Calculations on a neutral Sn-on-Hg antisite in CdHgSnS4 in I-4 (35-atom cell, from the pure elements) with PBEsol yield a formation energy of 0.41 eV.